First-principles data

According to DFT-HSE06, a V_N–2H complex near the Al2SiO5/GaN(0001) interface (1.5 Å into the GaN from interface 1, the Ga face, (0001), of GaN against Al2SiO5) (remark: one site in one model; a metastable level; the passivant doesn't stay bonded at the defect; the defect moves or rebonds away from this site; includes a wider rearrangement of the stack; this method missed its lab check) has a +4/+3 trap level above the GaN valence band edge of 1.05 eV. At the LC-ωPBE-D3(BJ)/SMD//B3LYP-D4 level, the Si–N bond-breaking reaction of Si(NH2)2(OH)-N(SiH3)2 (a cluster representing silicon nitride) with HF and HCl in water (3 further explicit waters, etchant at 1 mol/L, its parts already together, associative path) (remark: this method missed its lab check; in ωB97M-V/SMD it lies below a neighboring minimum, so is no barrier from that side) shows a ΔG(separated reactants → TS2) at 25 °C (H transfer) of -45.2 kJ mol⁻¹ and a free energy of the H-transfer transition state TS4 relative to the isolated reactants at 25 °C of -78.2 kJ mol⁻¹. According to r2SCAN molecular dynamics, the recoil ejection of C from the surface of bare 4H-SiC(11-20) (kick along the outward normal to the C atom, which has 4 C-Si bonds to the surface and lies 1.56 Å below the highest atom, 1.07 nm² cell at 0 K, one trajectory after a recoil of 17.77 eV) has a ΔE_pot at 3.26 fs of 2.67 eV, a ΔE_pot at 6.99 fs of 5.79 eV, a ΔE_pot at 11.15 fs of 7.27 eV, a ΔE_pot at 16.76 fs of 9.94 eV, a ΔE_pot at 23.16 fs of 11.03 eV and a ΔE_pot at 29.9 fs of 10.96 eV. At the harmonic transition-state theory on RPBE//rev-vdW-DF2 level, the step MoF6* + Si* → MoF5* + SiF* on Mo(321) with a preadsorbed Si coverage of 5.4 nm⁻² (1.11 nm² cell) (remark: the barrier may be too low, as DFT didn't follow the whole path; DFT didn't follow the whole path; may be too fast, as any rise to the separated fragments isn't counted) shows a log10 of the forward rate constant in site⁻¹ s⁻¹ at 200 °C and unit coverages of 6.8, a log10 of the forward rate constant in site⁻¹ s⁻¹ at 300 °C and unit coverages of 7.9 and a log10 of the forward rate constant in site⁻¹ s⁻¹ at 400 °C and unit coverages of 8.6.